Formula  Space group  Method  Calculated band gap including spin-orbit coupling [eV]
Cr3O24Ta8  Pmm2  r²SCAN+U  0.00
Ba2Sr6IrPt  Fm-3m  DFT-r2SCAN  0.00